{"compound": "Sr4RhAg", "system": "film, in (010) orientation,, ca. 14 Å thick, in the ordered crystal's own setting, outermost Sr sites occupied by Ba", "method": "r²SCAN", "theoretical band gap [eV]": 0.00}
{"compound": "Ba2TeH2", "space_group": "I4/mmm", "method": "PBE0", "theoretical band gap [eV]": 3.09}
{"compound": "Hf4TeSe3H4I4", "space_group": "R3m", "method": "HSE06+D3", "theoretical band gap [eV]": 2.35}
{"compound": "Ti3Br5Cl", "space_group": "Cm", "method": "r2SCAN+D3(BJ)", "theoretical band gap [eV]": 0.75}
{"compound": "TiPtAu", "space_group": "P4/nmm", "system": "(001) surface, 8.5 Å film", "method": "PBEsol", "theoretical band gap [eV]": 0.00}
{"compound": "W3Mo", "space_group": "I4/mmm", "method": "HSE06", "theoretical band gap [eV]": 0.00}
{"compound": "RuRh4Pt4", "system": "film, in (100) orientation,, ca. 8 Å thick, in the ordered crystal's own setting, outermost Pt sites occupied by Ni", "method": "r²SCAN", "theoretical band gap [eV]": 0.00}
{"compound": "PtAu(100) surface", "space_group": "Cmmm", "system": "9.7 Å thick", "method": "HSEsol", "theoretical band gap [eV]": 0.00, "lab value": "bulk Au0.5Pt0.5 (alloy): band gap 0 eV (metallic, no gap)"}